Calculated properties

At the optB88-vdW level, K₂HfHF₅ (Amm2, orthorhombic) (under 16 GPa) shows a computed direct gap Eg,dir of 5.719 eV.